Simulation summary

the aqueous cleavage of the Zn-O bond of Zn(OH)(H2O)2-OGa(OH)2(H2O) (a cluster model of an oxide of In, Ga, Zn or Sn, such as IGZO or ITO) by acid hydrolysis with H3O⁺, 3 further explicit waters, etchant at 1 mol/L, hydrolysis by r2SCAN-D4/SMD//B3LYP-D4 (remark: this method missed its lab check; includes the metal's uptake of water; the metal may hold too few waters; forms with a further bridge, which can be much lower, were left out) => Gibbs energy ΔG of the post-reactive complex relative to the reactants at infinite separation (25 °C) -46.4 kJ/mol
Ga–As bond cleavage in Ga(OH)₂(H₂O)-AsH₂ (a cluster model of GaAs) by H₃PO₄ in aqueous solution, pathway with the entering group first bound to the metal, at 1 M etchant with 4 more explicit waters by ωB97M-V/SMD//B3LYP-D4 (remark: this method missed its lab check; includes the metal's uptake of water; the metal may hold too few waters) => Gibbs energy ΔG of the post-reactive complex relative to the reactants at infinite separation (25 °C) -24.7 kJ/mol
scission of the Si-N bond of Si(NH₂)(OH)₂-N(SiH₃)₂ (a Si3N4 model cluster) by H₂PO₄⁻ in aqueous solution, explicit solvation by 3 further H2O, 1 mol dm⁻³ etchant, by an associative mechanism by LC-ωPBE-D3(BJ)/SMD//B3LYP-D4 (remark: this method missed its lab check) => Gibbs energy ΔG of the post-reactive complex relative to the reactants at infinite separation (25 °C) -15.0 kJ/mol
cleavage of the Si-N bond in SiH(OH)₂-NHSiH₃ (Si3N4 cluster model) by aqueous F⁻ in the presence of NH₄⁺, extra explicit H2O: 3, etchant: 1 mol/L, preassociated, mechanism: associative by DLPNO-CCSD(T)/CBS//B3LYP-D4 plus ωB97M-V/SMD solvation (remark: this method missed its lab check) => Gibbs energy ΔG of the post-reactive complex relative to the reactants at infinite separation (25 °C) -8.0 kJ/mol
the aqueous cleavage of the Ta-N bond of TaO(OH)2-NHTaO(OH)2 (a cluster model of the oxidised surface of a nitride of Ta) by H2O2 (keeping its O-O bond), 3 further explicit waters, etchant at 1 mol/L, a path on which the metal first binds the new group by ωB97M-V/C-PCM//B3LYP-D4 (remark: this method missed its lab check; includes the metal's uptake of water; the metal may hold too few waters; forms with a further bridge, which can be much lower, were left out) => Gibbs energy ΔG of the post-reactive complex relative to the reactants at infinite separation (25 °C) -241.5 kJ/mol
Ge–O bond scission in Ge(OH)₃-OGe(OH)₃, a molecular model of GeO₂, via acidic hydrolysis with H₃O⁺ in water, explicit solvation by 4 further H2O, 1 mol dm⁻³ etchant, by an associative mechanism by ωB97M-V/C-PCM//B3LYP-D4 (remark: this method missed its lab check; probably too high, as the hydronium must stay beside the bond) => Gibbs energy ΔG of the post-reactive complex relative to the reactants at infinite separation (25 °C) 47.5 kJ/mol
the aqueous cleavage of the Sn-N bond of SnF3-NHSn(OH)3 (a cluster model of the oxidised surface of a nitride of Sn) by H2O2 (keeping its O-O bond), 3 further explicit waters, etchant at 1 mol/L, a path on which the metal first binds the new group by ωB97M-V/C-PCM//B3LYP-D4 (remark: this method missed its lab check; includes the metal's uptake of water; the metal may hold too few waters; forms with a further bridge, which can be much lower, were left out) => Gibbs energy ΔG of the post-reactive complex relative to the reactants at infinite separation (25 °C) -188.4 kJ/mol
H₂F₃⁻-induced Si–N scission of Si(OSiH₃)₃-NHSiH₃ (SiON cluster model) in water, explicit solvation by 3 further H2O, 1 mol dm⁻³ etchant, by an associative mechanism by r2SCAN-D4/SMD//B3LYP-D4 (remark: this method missed its lab check) => Gibbs energy ΔG of the post-reactive complex relative to the reactants at infinite separation (25 °C) -28.8 kJ/mol